DFT results

With PBEsol on rescaled r2SCAN geometries, we obtain for a freestanding NW (wire axis ∥ [110], D = 1.52 nm) of cubic RhAl [Pm3̄m] (wire stoichiometry Al₂₉Rh₂₉, 58 atoms in the 1D unit cell) (remark: its moments gain little, and may vanish with more k-points) a largest local magnetic moment on any atom of 0.07 μB, a minimum local magnetic moment (negative if antiparallel to the largest) of 0.00 μB and a sum of local magnetic moments per 58-atom cell of 0.48 μB.
With r²SCAN, we obtain for a freestanding NW (wire axis ∥ [111], D = 1.33 nm) of cubic IrAl [Pm3̄m] (wire stoichiometry Al₂₇Ir₂₇, 54 atoms in the 1D unit cell) (remark: magnetic here, unlike the bulk, perhaps spuriously; functionals differ widely on its moments; its moments gain little, and may vanish with more k-points) a largest local magnetic moment on any atom of 0.15 μB, a minimum local magnetic moment (negative if antiparallel to the largest) of 0.00 μB and a sum of local magnetic moments per 54-atom cell of 1.05 μB.
With RPBE on rescaled r2SCAN geometries, we obtain for a freestanding NW (wire axis ∥ [110], D = 1.26 nm) of tetragonal MoSi₂ [I4/mmm] (wire stoichiometry Mo₁₄Si₂₈, 42 atoms in the 1D unit cell) (remark: functionals differ widely on its moments; its moments gain little, and may vanish with more k-points) a largest local magnetic moment on any atom of 0.60 μB, a minimum local magnetic moment (negative if antiparallel to the largest) of -0.02 μB and a sum of local magnetic moments per 42-atom cell of 1.52 μB.
Calculations on a free-standing (110) nanofilm (thickness 1.05 nm) of cubic RuAl [Pm3̄m] (thickness: 5 atomic layers, adsorbate: F (ordered, top side only), coverage: 7.9 atoms/nm²) with r²SCAN (remark: magnetic here, unlike the bulk, perhaps spuriously; functionals differ widely on its moments) yield a largest local magnetic moment on any atom of 0.47 μB, a minimum local magnetic moment (negative if antiparallel to the largest) of -0.01 μB and a sum of local magnetic moments per 11-atom cell of 1.29 μB.
Calculations on a free-standing 1.17 nm thick (11-20) film of WC [P-6m2] (8 atomic layers) with r²SCAN (remark: magnetic here, unlike the bulk, perhaps spuriously; functionals differ widely on its moments) yield a largest local magnetic moment on any atom of 0.16 μB, a minimum local magnetic moment (negative if antiparallel to the largest) of -0.02 μB and a sum of local magnetic moments per 16-atom cell of 0.26 μB.
With PBEsol on rescaled r2SCAN geometries, we obtain for a free-standing 0.73 nm diameter [0001] nanowire of Os [P63/mmc] (13 atoms per repeat) (remark: functionals differ widely on its moments) a largest local magnetic moment on any atom of 0.00 μB.
With r²SCAN, we obtain for a freestanding NW (wire axis ∥ [110], D = 0.63 nm) of cubic Rh [Fm3̄m] (6 atoms per unit cell) (remark: magnetic here, unlike the bulk, perhaps spuriously; functionals differ widely on its moments; a lower magnetic state may have been missed) a largest local magnetic moment on any atom of 1.07 μB, a minimum local magnetic moment (negative if antiparallel to the largest) of -1.07 μB and a sum of local magnetic moments per 6-atom cell of 0.00 μB.
Calculations on a free-standing 1.11 nm thick (0001) film of MoP [P-6m2] (7 atomic layers, both faces Mo-terminated, with 5.5 F atoms/nm² adsorbed in an ordered layer on the top face) with RPBE on rescaled r2SCAN geometries (remark: functionals differ widely on its moments) yield a largest local magnetic moment on any atom of 0.00 μB.
Calculations on a free-standing (100) nanofilm (thickness 0.68 nm) of cubic Mo₃Al [Pm3̄n] (5-atomic-layer film, mixed Al–Mo termination at each surface) with PBEsol on rescaled r2SCAN geometries (remark: functionals differ widely on its moments) yield a largest local magnetic moment on any atom of 0.00 μB.
With PBEsol on rescaled r2SCAN geometries, we obtain for a free-standing (001) nanofilm (thickness 1.7 nm) of orthorhombic TiSi₂ [Fddd] (cell axes a, b, c in order of increasing length, atomic layers: 8, adsorbate: ordered atomic N on the top side, areal density: 5.1 atoms/nm²) (remark: functionals differ widely on its moments) a largest local magnetic moment on any atom of 0.00 μB.
With PBEsol on rescaled r2SCAN geometries, we obtain for a freestanding NW (wire axis ∥ [21̄1̄0], D = 0.75 nm) of hexagonal TaN [P6̄m2] (wire stoichiometry Ta₆N₆, 12 atoms in the 1D unit cell) (remark: functionals differ widely on its moments) a largest local magnetic moment on any atom of 0.36 μB, a minimum local magnetic moment (negative if antiparallel to the largest) of -0.02 μB and a sum of local magnetic moments per 12-atom cell of 0.50 μB.
With RPBE on rescaled r2SCAN geometries, we obtain for a free-standing 1.15 nm thick (111) film of Nb [Im-3m] (12 atomic layers) (remark: functionals differ widely on its moments) a largest local magnetic moment on any atom of 0.00 μB.
Calculations on a free-standing 0.99 nm diameter [100] nanowire of NbP [I41md] (16 atoms per repeat, as Nb8P8) with r²SCAN (remark: magnetic here, unlike the bulk, perhaps spuriously) yield a largest local magnetic moment on any atom of 0.71 μB, a minimum local magnetic moment (negative if antiparallel to the largest) of -0.44 μB and a sum of local magnetic moments per 16-atom cell of 0.12 μB.
Calculations on a free-standing (111) nanofilm (thickness 0.48 nm) of cubic Ta [Im3̄m] (5-layer slab) with PBEsol on rescaled r2SCAN geometries (remark: functionals differ widely on its moments) yield a largest local magnetic moment on any atom of 0.00 μB.
Calculations on a freestanding NW (wire axis ∥ [110], D = 0.98 nm) of cubic TiN [Fm3̄m] (wire stoichiometry Ti₁₂N₁₂, 24 atoms in the 1D unit cell) with RPBE on rescaled r2SCAN geometries (remark: a lower magnetic state may have been missed) yield a largest local magnetic moment on any atom of 0.61 μB, a minimum local magnetic moment (negative if antiparallel to the largest) of -0.61 μB and a sum of local magnetic moments per 24-atom cell of 0.01 μB.
Calculations on a freestanding NW (wire axis ∥ [110], D = 0.74 nm) of cubic Pt [Fm3̄m] (8 atoms per unit cell) with PBEsol (remark: functionals differ widely on its moments; another spin state competes) yield a largest local magnetic moment on any atom of 0.15 μB, a minimum local magnetic moment (negative if antiparallel to the largest) of 0.06 μB and a sum of local magnetic moments per 8-atom cell of 0.77 μB.
With r²SCAN, we obtain for a freestanding NW (wire axis ∥ [21̄1̄0], D = 0.94 nm) of hexagonal Ru [P6₃/mmc] (14 atoms per unit cell) (remark: magnetic here, unlike the bulk, perhaps spuriously; functionals differ widely on its moments; its moments gain little, and may vanish with more k-points) a largest local magnetic moment on any atom of 0.64 μB, a minimum local magnetic moment (negative if antiparallel to the largest) of -0.18 μB and a sum of local magnetic moments per 14-atom cell of 1.72 μB.
With RPBE on rescaled r2SCAN geometries, we obtain for a free-standing 0.39 nm thick (100) film of Ir [Fm-3m] (2 atomic layers) (remark: the relaxation wasn't fully converged; functionals differ widely on its moments) a largest local magnetic moment on any atom of 0.29 μB and a sum of local magnetic moments per 2-atom cell of 0.58 μB.
With r²SCAN, we obtain for (211) cleavage of cubic MgO [Fm3̄m] (cleaved between atomic layers 0.86 Å apart, each surface terminated by both Mg and O) a largest site magnetic moment with the two halves pulled rigidly apart by 2.6 Å of 0.28 μB, a largest site magnetic moment with the two halves pulled rigidly apart by 3.6 Å of 0.42 μB and a maximum local magnetic moment at large rigid separation of 0.43 μB.
With r2SCAN on rescaled PBEsol geometries, we obtain for a free-standing (100) nanofilm (thickness 1.73 nm) of cubic Co [Fm3̄m] (10-layer slab) a largest local magnetic moment on any atom of 1.98 μB, a minimum local magnetic moment (negative if antiparallel to the largest) of 1.84 μB and a sum of local magnetic moments per 10-atom cell of 18.94 μB.
Calculations on (100) cleavage of cubic CoSi₂ [Fm3̄m] (fluorite structure, cleaved between atomic planes 1.33 Å apart, one face Co-terminated and the other Si-terminated) with r²SCAN (remark: r2SCAN probably overstates the clean faces' magnetism) yield a largest site magnetic moment with the two halves pulled rigidly apart by 1.9 Å of 0.52 μB, a largest site magnetic moment with the two halves pulled rigidly apart by 2.6 Å of 0.87 μB, a largest site magnetic moment with the two halves pulled rigidly apart by 3.6 Å of 0.97 μB and a maximum local magnetic moment at large rigid separation of 0.98 μB.
With r²SCAN, we obtain for a free-standing 0.61 nm diameter [100] nanowire of NiSi2 [Fm-3m] (12 atoms per repeat, as Ni4Si8) (remark: partly reconstructed from the ideal cut; magnetic here, unlike the bulk, perhaps spuriously; another spin state competes) a largest local magnetic moment on any atom of 0.06 μB, a minimum local magnetic moment (negative if antiparallel to the largest) of 0.00 μB and a sum of local magnetic moments per 12-atom cell of 0.22 μB.
Calculations on cleavage on the (110) plane of Fe [Im-3m] (cut between atomic planes 1.97 Å apart) with PBEsol yield a largest site magnetic moment with the two halves pulled rigidly apart by 0.15 Å of 2.19 μB, a largest site magnetic moment with the two halves pulled rigidly apart by 0.3 Å of 2.26 μB, a largest site magnetic moment with the two halves pulled rigidly apart by 0.45 Å of 2.32 μB, a largest site magnetic moment with the two halves pulled rigidly apart by 0.6 Å of 2.35 μB, a largest site magnetic moment with the two halves pulled rigidly apart by 0.8 Å of 2.39 μB and a largest site magnetic moment with the two halves pulled rigidly apart by 1.05 Å of 2.42 μB.
With RPBE on rescaled PBEsol geometries, we obtain for a freestanding NW (wire axis ∥ [100], D = 0.55 nm) of cubic CoAl [Pm3̄m] (wire stoichiometry Al₃Co₃, 6 atoms in the 1D unit cell) (remark: its moments gain little, and may vanish with more k-points) a largest local magnetic moment on any atom of 0.77 μB, a minimum local magnetic moment (negative if antiparallel to the largest) of -0.02 μB and a sum of local magnetic moments per 6-atom cell of 1.29 μB.